First-principles data

2H-SiC (space group P63mc) (started as wurtzite) was studied in PET-OMAD-S (machine-learned potential), where its energy relative to the R3m structure equals 3.95 meV/atom.